DFT results

wurtzite ZnO with 4.17% Li and 4.17% B on the cation sublattice, zero stress, single Zn$_{44}$Li$_{2}$B$_{2}$O$_{48}$ SQS, monodomain state by r2SCAN meta-GGA (remark: the same calculation in r2SCAN+rVV10 missed its lab check) -> d33 piezoelectric coefficient 10.7 pm/V, d31 piezoelectric coefficient -5.3 pm/V, d15 piezoelectric coefficient -12.0 pm/V, piezoelectric strain coefficient d33,f of a laterally clamped film, along c 5.54 pm/V